First-principles data

K2Ce2TiS6 (C2/m) by r2SCAN+rVV10 → E_form -1.90 eV atom⁻¹
Rb₂AcScS₄ (P2/m, monoclinic) by r2SCAN+rVV10 → E_form -2.03 eV atom⁻¹
AcSb₅O₁₂ (R3̄m, rhombohedral) by r2SCAN meta-GGA → E_form -1.89 eV atom⁻¹
Sc₅Sn₂Sb₂ (Cmce, orthorhombic) by r2SCAN meta-GGA → E_form -0.92 eV atom⁻¹
Y₂C₂S (C2/c, monoclinic) by r2SCAN meta-GGA → E_form -1.18 eV atom⁻¹
PdAu3Zn6 (P21/m) by r2SCAN meta-GGA → E_form -0.26 eV atom⁻¹
Sr₃Al₃Ge₂ (Cmcm, orthorhombic) by r2SCAN meta-GGA → E_form -0.48 eV atom⁻¹
NaSb₃O₄Cl₂ (Amm2, orthorhombic) by r2SCAN meta-GGA → E_form -1.49 eV atom⁻¹
Al₂S₃ (Fddd, orthorhombic) by r2SCAN meta-GGA → E_form -1.19 eV atom⁻¹ [measured: Al2S3 (P61): formation enthalpy -1.501 eV/atom (single crystal, 298 K)]
NiRh4Ir (C2/c) by r2SCAN meta-GGA → E_form 0.03 eV atom⁻¹
CuCrTaO₆ (P4₂nm, tetragonal) by r2SCAN+U → E_form -2.06 eV atom⁻¹
RhInGa (Pnma, orthorhombic) by r2SCAN meta-GGA → E_form -0.51 eV atom⁻¹
CaNi₂Al₁₀ (Cmcm, orthorhombic) by r2SCAN meta-GGA → E_form -0.31 eV atom⁻¹
Ag₄AuBr₅ (R3m, rhombohedral) by r2SCAN+rVV10 → E_form -0.24 eV atom⁻¹
VWRhPt (Pmmm, orthorhombic) by r2SCAN meta-GGA → E_form -0.37 eV atom⁻¹
LaYBi (Cmcm, orthorhombic) by r2SCAN+rVV10 → E_form -0.78 eV atom⁻¹
Na₅PuS₅ (C2/m, monoclinic) by r2SCAN meta-GGA → E_form -1.39 eV atom⁻¹
Ba₂RhIrIn₄ (Amm2, orthorhombic) by r2SCAN meta-GGA → E_form -0.55 eV atom⁻¹
Pd₈Ge₂Se (C2/m, monoclinic) by r2SCAN meta-GGA → E_form -0.37 eV atom⁻¹
NaAc₄AuO₈ (Cmmm, orthorhombic) by r2SCAN meta-GGA → E_form -2.91 eV atom⁻¹
TiNi5Al2 (I4/mmm) by r2SCAN meta-GGA → E_form -0.53 eV atom⁻¹
Tl₂Pb₃HgCl₈ (R3m, rhombohedral) by r2SCAN+rVV10 → E_form -1.14 eV atom⁻¹
K₂Na(O₂)₄ (P1̄, triclinic) by r2SCAN meta-GGA → E_form -0.76 eV atom⁻¹
Y2CoSb (P21/m) by r2SCAN meta-GGA → E_form -0.65 eV atom⁻¹